Simulation summary

SevenNet-0 (machine-learned potential) run on stannous sulfate (space group Pnma), 2D sheet, 1 layer (remark: doubtful: it includes the strain energy of another functional's geometry) finished: formation enthalpy = -1.36 eV/atom
DFT-PBEsol run on 2H-aluminum phosphide (remark: doubtful: it includes the strain energy of another functional's geometry) finished: formation enthalpy = -0.57 eV/atom [measured: AlP (F-43m): formation enthalpy = -166.5 kJ/mol (single crystal, 298 K)]
DFT-PBEsol run on AlGa₂AsN₂ (space group Pm) finished: formation enthalpy = -0.38 eV/atom
DFT-PBEsol run on Pb₃S₂Se (space group I4/mmm) finished: formation enthalpy = -0.55 eV/atom
DFT-PBE run on GaCaSr₃LiAs₄ (space group Cm) finished: formation enthalpy = -1.01 eV/atom
DFT-PBE run on η-AuSn4 (space group Ccce) finished: formation enthalpy = -0.07 eV/atom [measured: AuSn4 (phase not stated): formation enthalpy = -9.25 kcal/mol (298.15 K)]
revPBE run on SnMgAs₂ (space group R3m) (remark: doubtful: it includes the strain energy of another functional's geometry) finished: formation enthalpy = -0.24 eV/atom
DFT-PBE run on PtSnSSe₃ (space group Pm) (remark: doubtful: it includes the strain energy of another functional's geometry) finished: formation enthalpy = -0.37 eV/atom
DFT-PBEsol run on CoNiB2 (space group P21/m) finished: formation enthalpy = -0.39 eV/atom
MACE-MPA-0 (machine-learned potential) run on NaBiO2 (space group I41/amd) finished: formation enthalpy = -1.48 eV/atom
DFT (r2SCAN) run on Bi₄CdZnO₁₂ (space group Pm) finished: formation enthalpy = -0.94 eV/atom
PET-OMat-S (machine-learned potential) run on AlGa₅Ru₆ (space group Pmmm) finished: formation enthalpy = -0.32 eV/atom
PBE+D3(BJ) run on WAsBr (space group Pm) finished: formation enthalpy = 0.00 eV/atom
DFT (LDA) run on Cs2Pb2Br3Cl3 (space group Fmmm) (remark: doubtful: it includes the strain energy of another functional's geometry) finished: formation enthalpy = -1.57 eV/atom
PBE+SOC run on In2GaAlN4 (space group Cm) (remark: doubtful: it includes the strain energy of another functional's geometry) finished: formation enthalpy = -0.43 eV/atom
DFT (LDA) run on GaBAl₆P₈ (space group P1) finished: formation enthalpy = -0.48 eV/atom
DFT-PBEsol run on ordered PtGe₀.₅Si₀.₅ (space group P2₁/m) finished: formation enthalpy = -0.62 eV/atom
DFT-PBEsol run on SnTiCd₂O₆ (space group R3) finished: formation enthalpy = -1.89 eV/atom
rVV10 run on Y₃Na₃Se₅S (space group Cm) (remark: doubtful: it includes the strain energy of another functional's geometry) finished: formation enthalpy = -1.78 eV/atom
DFT-PBEsol run on AlTiSc₆N₈ (space group Fm-3m) finished: formation enthalpy = -1.94 eV/atom
DFT-PBEsol run on Sn₃S₂TeSe₃, 2D sheet finished: formation enthalpy = -0.29 eV/atom
DFT-PBEsol run on ordered AlAs₀.₂₅P₀.₇₅ (space group Cm) finished: formation enthalpy = -0.53 eV/atom
DFT-PBE run on CuNaSe (space group P4/nmm) (remark: doubtful: it includes the strain energy of another functional's geometry) finished: formation enthalpy = -0.60 eV/atom
SevenNet-0 (machine-learned potential) run on ordered Sn₀.₃₇₅Si₀.₆₂₅ (space group Pm) finished: formation enthalpy = 0.14 eV/atom